Calculated properties

- amorphous oxide of In and Ga in the atomic ratio 3:1, O atom (neighbours Ga at 1.82 Å (which has 4 O), Ga at 1.91 Å (5 O), In at 2.15 Å (6 O)), defect-free, quenched sample 4, 1 eV broadening, energy scale calibrated to ZnO's measured peak: r2SCAN with a full core hole (remark: not checked against measurements; a learned potential made the glass) peak absorption cross section at the oxygen K edge (1st peak out of 2) 1.13 Mb, σ<sub>peak</sub> (O K-edge, 2nd of 2 peaks) 0.92 Mb
- gaseous MoHF4, name: tetrafluorohydridomolybdenum: ωB97X-D3(BJ) widest angle at molybdenum between Mo–F and Mo–H bonds 111 °
- HexSH adsorbed on bare RuO2(110), coverage 0.85 per nm², intact: rev-vdW-DF2 (remark: at best metastable, as a reacted form is lower in r2SCAN+rVV10) min. d(S–Ru), adsorbate S to surface Ru 2.42 Å
- polar orthorhombic (Pca21) Hf0.5Zr0.5O2, (101) film at -3% biaxial strain, one quasi-random Hf16Zr16O64 cell: LDA (remark: not checked against measurements) one third of the trace of the static dielectric tensor at fixed strain 21.5, static relative permittivity ε<sub>r</sub> along the film normal at constant strain 22.8, average high-frequency dielectric constant ε<sub>∞</sub> 5.36, ε<sub>11</sub>^S (static, a = long axis) 19.5, static relative permittivity ε<sub>r</sub> along the b axis at constant strain 21.9, polar-axis (c) static dielectric constant, strain-clamped 23.2
- polar Pca2₁ phase of HfO<sub>2</sub> with 6.25 cat.% V and N on 3.12% of anion sites, stress-free, one quasi-random Hf30V2O62N2 cell, single domain, axis 1 the long one and 3 along the polarization as counted from fluorite: r2SCAN (remark: not checked against measurements) elastic stiffness C<sub>11</sub> 302 GPa, elastic stiffness C<sub>22</sub> 391 GPa, elastic stiffness C<sub>33</sub> 392 GPa, elastic stiffness C<sub>23</sub> 125 GPa, elastic stiffness C<sub>13</sub> 85 GPa, elastic stiffness C<sub>12</sub> 113 GPa
- BN (F-43m), in tension along [110], other stresses relaxed: RPBE (remark: the same calculation in r2SCAN missed its lab check; in r2SCAN an instability sets in before the peak) ideal strength in tension (first peak of the true stress vs. strain curve) 80.1 GPa
- wurtzite Zn0.67Mg0.33O with In on 8.33% of the cation sites and compensating vacancies on 4.17% of the cation sites, stress-free, one quasi-random Zn26Mg16In4O48 cell: r2SCAN+rVV10 (remark: not checked against measurements) cell length a 3.329 Å, lattice parameter c 4.929 Å
- anatase TiO2 with 2 Gd for Ti and 1 O vacancy in 16 formula units, lowest arrangement found, stress-free, space group P1, the ideal anatase cell's axes a ≤ b: r2SCAN+rVV10 (remark: not checked against measurements; the anatase cell is probably only metastable; the cell is polar, so this may be a frozen ferroelectric's response; includes local shifts around the defects) formal-charge ionic polarization 6.4 μC/cm²